With rev-vdW-DF2, we obtain for the reaction NbI5* + SiI3* → NbI4* + SiI4* on Si-terminated NbSi2(10-12) (remark: close to its periodic image, so may depend on the cell's size; further bonds break past the saddle) a stretched Nb-I bond length in the TS geometry (bond breaking) of 3.06 Å, a transition-state I–Si distance for the bond being formed of 3.31 Å, a transition-state imaginary-mode wavenumber with immobile slab atoms, sign dropped of 105 1/cm, a net atomic Bader charges summed over the adsorbate in the transition state of -1.00 e and a ZPE correction to Ea,fwd of -0.01 eV.